Calculations on the neutral copper vacancy (V_{Cu}) in NiAgCu2 (P4/mmm, tetragonal) (32 atoms/cell) with BLYP yield a density of states within about 0.4 eV of the Fermi level of 0.748 states/eV per atom.